Computed values

| Crystal | System | Method | Result |
|---|---|---|---|
| antipolar orthorhombic (Pbca) Hf0.5Zr0.5O2 doped with 3.12 cat.% Mg, charge-compensated by oxygen vacancies on 1.56% of the O sites | Zr16Hf15MgO63 SQS supercell, one configuration, matched to the polar phase's (001) plane at +2% biaxial strain, own lowest-energy orientation | r2SCAN+rVV10 | Q_Bader(Mg), mean 1.77 e; Q_Bader(Hf), mean 2.73 e; Q_Bader(Zr), mean 2.69 e; Q_Bader(O), mean -1.36 e |
| monoclinic HfO2, space group P21/c, doped with magnesium (3.12% of cation sites) and containing 1.56% compensating oxygen vacancies | Hf31MgO63 SQS supercell, one configuration, matched to the polar phase's (001) plane at -3% biaxial strain, own lowest-energy orientation | r2SCAN+rVV10 | Q_Bader(Mg), mean 1.76 e; Q_Bader(Hf), mean 2.71 e; Q_Bader(O), mean -1.36 e |
| Mg-doped polar orthorhombic ZrO2 (Pca2₁) with Mg on 3.12% of cation sites and charge-compensating vacancies on 1.56% of O sites | film orientation (111), -1% biaxial strain, Zr31MgO63 simulation cell, one quasi-random structure | r2SCAN+rVV10 | Q_Bader(Mg), mean 1.77 e; Q_Bader(Zr), mean 2.69 e; Q_Bader(O), mean -1.35 e |
| wurtzite ZnO with Mg on 66.7% of the cation sites | (0001) film at -2% biaxial strain, one quasi-random Mg32Zn16O48 cell | r2SCAN+rVV10 | Q_Bader(Mg), mean 1.73 e; Q_Bader(Zn), mean 1.26 e; Q_Bader(O), mean -1.57 e |